DFT results

* a-Al0.9Be0.1O1.24N0.14–GaN interface: dielectric-dependent PBE0 (remark: a learned potential made the glass) theoretical insulator band gap 6.525 eV
* F-43m BP (110)/Imma Zn2SnO4 (100) [spinel (110)]: r²SCAN+rVV10 with HSE06 band edges valence band offset ΔE_v (positive if lower in Zn2SnO4) 1.86 eV, conduction band offset ΔE_c (positive if lower in Zn2SnO4) 1.00 eV